DFT results

Formula & System & Theory & Quadrupole coupling eQVzz/h of ¹¹⁵In [MHz] & Net spin on the atom (in its Voronoi cell) [electrons] \\
\hline
c-In₂O₃ & (N_O + Zn_In) complex, charge +3, spin 1/2, on the In site with 6 O at a mean 2.19 Å, about C1 symmetry, nucleus: In with 6 O at 2.11 to 2.29 Å, 3.1 Å from the atom with the most spin & DD-PBE0 on HSE06 geometries & 203 & 0.007 \\